{"formula": "B2 FeCo", "sg": "Pm-3m, #221", "xc": "DFT (PBE)", "formation energy from the elements [eV/atom]": -0.06}
{"formula": "ilmenite-type ZnSiO3", "xc": "r2SCAN meta-GGA", "formation energy from the elements [eV/atom]": -2.37, "observed": "ZnSiO3 (phase not stated): formation enthalpy = -1260 kJ/mol (298 K)"}
{"formula": "δ-WN", "sg": "P-6m2", "xc": "rSCAN", "formation energy from the elements [eV/atom]": -0.19, "observed": "formation enthalpy = -24.5 kJ/mol, or -0.127 eV/atom (δ, WC-type, 298 K)"}
{"formula": "Ge1 Hf3 O8", "sg": "P-4m2, #115", "xc": "DFT (PBE)", "remark": "doubtful: it includes the strain energy of another functional's geometry", "formation energy from the elements [eV/atom]": -2.90}
{"formula": "Mo1 P2 V1", "sg": "P3m1, #156", "xc": "PET-OMat-S (machine-learned potential)", "formation energy from the elements [eV/atom]": -0.74}
{"formula": "Ge1 Sb2 Se4", "sg": "I-4m2, #119", "xc": "LAK", "formation energy from the elements [eV/atom]": -0.04}
{"formula": "Li2SnGa2As", "sg": "P3m1", "xc": "PET-OMAD-S (machine-learned potential)", "formation energy from the elements [eV/atom]": -0.27}
{"formula": "Ag1 Ga1 O1 S1", "sg": "R3m, #160", "xc": "DFT (PBEsol)", "formation energy from the elements [eV/atom]": -0.64}
{"formula": "Ga1 Se1 Te1 Tl1", "sg": "Fmmm, #69", "xc": "MACE-MPA-0 (machine-learned potential)", "formation energy from the elements [eV/atom]": -0.48}
{"formula": "Al1 Co1 Ta1", "sg": "Cmmm, #65", "xc": "DFT (PBE)", "formation energy from the elements [eV/atom]": -0.19}
{"formula": "S3 Se4 Te1 Tl8", "sg": "P3m1, #156", "xc": "DFT-LDA", "remark": "doubtful: it includes the strain energy of another functional's geometry", "formation energy from the elements [eV/atom]": -0.12}
{"formula": "Ba1 Cu2 La2 O6", "sg": "I4/mmm, #139", "xc": "DFT (PBE)", "formation energy from the elements [eV/atom]": -2.30}